Computed values

| formula | symmetry | functional | result | lab value |
|---|---|---|---|---|
| Sr2CuO3 | #71 | r²SCAN+U | density 5.47 g/cm³; energy above competing phases -30 meV/atom | - |
| RhBe | #221 | r²SCAN | density 8.80 g/cm³; energy above competing phases -59 meV/atom; cohesive energy 5.25 eV/atom; states at Fermi level 0.62 per eV per atom | density = 9.036 g/cm³ (X-ray density) |
| KSr2YPtZn3 | #156 | r²SCAN+rVV10 | density 4.42 g/cm³; energy above competing phases 39 meV/atom; cohesive energy 2.98 eV/atom; states at Fermi level 0.70 per eV per atom | - |
| Rb2Co3Ga13 | #63 | r²SCAN+rVV10 | density 6.16 g/cm³; energy above competing phases 56 meV/atom; cohesive energy 3.28 eV/atom; states at Fermi level 0.26 per eV per atom | - |
| Ca3LaGdTh3Br24 | #6 | r²SCAN+rVV10 | density 5.34 g/cm³; energy above competing phases 32 meV/atom; cohesive energy 4.25 eV/atom | - |
| Ca5V3O13 | P1 | r²SCAN+rVV10 | density 3.33 g/cm³; energy above competing phases -6 meV/atom; cohesive energy 6.07 eV/atom | - |
| Cs6TlPb5Br18 | P-1 | r²SCAN+rVV10 | density 4.93 g/cm³; energy above competing phases 23 meV/atom; cohesive energy 3.08 eV/atom | - |
| Co2Mn4O11 | P-1 | r²SCAN | density 5.57 g/cm³; energy above competing phases 29 meV/atom; cohesive energy 4.93 eV/atom | - |
| Al8SnO14 | #12 | r²SCAN | density 4.04 g/cm³; energy above competing phases 96 meV/atom; cohesive energy 6.15 eV/atom | - |
| Cd2Nb2O7 | Fd-3m | r²SCAN | density 6.19 g/cm³; energy above competing phases 12 meV/atom; cohesive energy 5.50 eV/atom | density = 6.28 g/cm³ (cubic, 298 K) |
| Ca3BeCdAs2S2 | #166 | r²SCAN+rVV10 | density 3.86 g/cm³; energy above competing phases 50 meV/atom; cohesive energy 4.16 eV/atom | - |
| SmZnAsO | #166 | HSE | density 6.90 g/cm³; energy above competing phases 29 meV/atom | - |
| Mn9Cu2Al5 | R-3m | r²SCAN | density 5.68 g/cm³; energy above competing phases 58 meV/atom; cohesive energy 3.61 eV/atom; states at Fermi level 0.66 per eV per atom | - |
| Mn4Pd9In3 | I4/mmm | r²SCAN | density 10.00 g/cm³; energy above competing phases 45 meV/atom; cohesive energy 4.08 eV/atom; states at Fermi level 0.31 per eV per atom | - |
| Ca2N | Fd-3m | r²SCAN+rVV10 | density 2.29 g/cm³; energy above competing phases 14 meV/atom; cohesive energy 3.99 eV/atom; states at Fermi level 0.06 per eV per atom | - |
| Mg12TeS11 | #11 | r²SCAN | density 2.91 g/cm³; energy above competing phases 35 meV/atom; cohesive energy 3.90 eV/atom | - |
| MoBAs | Pmma | r²SCAN | density 7.23 g/cm³; cohesive energy 5.09 eV/atom; states at Fermi level 0.289 per eV per atom | - |
| GeMo2O5 | C2/c | r²SCAN+U | density 6.34 g/cm³; energy above competing phases 67 meV/atom | - |
| Ac2AsSe | #166 | r²SCAN | density 7.76 g/cm³; energy above competing phases -16 meV/atom; cohesive energy 5.14 eV/atom; states at Fermi level 0.36 per eV per atom | - |
| Nd4SnBiON | #31 | SCAN | density 7.04 g/cm³; states at Fermi level 0.17 per eV per atom | - |
| Mg4ZnS5 | P2/m | r²SCAN+rVV10 | density 3.00 g/cm³; energy above competing phases 55 meV/atom; cohesive energy 3.93 eV/atom | - |
| Tm2GeO5 | #15 | HSE | density 7.43 g/cm³; energy above competing phases -4 meV/atom | - |
| RbZr2OTe2 | #38 | r²SCAN+rVV10 | density 5.29 g/cm³; energy above competing phases 73 meV/atom; cohesive energy 5.16 eV/atom; states at Fermi level 0.25 per eV per atom | - |
| BaSrSi2N4 | Cmc21 | r²SCAN+rVV10 | density 4.87 g/cm³; energy above competing phases 14 meV/atom; cohesive energy 5.56 eV/atom | - |
| CaBe2As2 | #164 | r²SCAN | density 3.92 g/cm³; cohesive energy 3.84 eV/atom | - |
| LiBa2BiSe | #194 | r²SCAN+rVV10 | density 5.53 g/cm³; energy above competing phases 13 meV/atom; cohesive energy 3.82 eV/atom | - |
| TaS | #187 | GGA-PBEsol | density 11.79 g/cm³; energy above competing phases 140 meV/atom; states at Fermi level 0.59 per eV per atom | TaS (phase not stated): density = 9.2 g/cm³ |
| MgZnAs2 | #29 | r²SCAN+rVV10 | density 4.81 g/cm³; energy above competing phases 81 meV/atom; cohesive energy 2.78 eV/atom | - |
| Y2Zn16Al | #160 | r²SCAN | density 7.05 g/cm³; energy above competing phases -3 meV/atom; cohesive energy 2.15 eV/atom; states at Fermi level 0.18 per eV per atom | - |
| TiFeP | Pnma | r²SCAN | density 5.93 g/cm³; energy above competing phases 16 meV/atom; cohesive energy 5.23 eV/atom; states at Fermi level 0.58 per eV per atom | - |
| Ni7Pd3 | #12 | r²SCAN | density 10.11 g/cm³; energy above competing phases 47 meV/atom; cohesive energy 4.45 eV/atom; states at Fermi level 1.15 per eV per atom | - |
| NaCuO2 | #63 | r²SCAN | density 3.82 g/cm³; cohesive energy 3.81 eV/atom | - |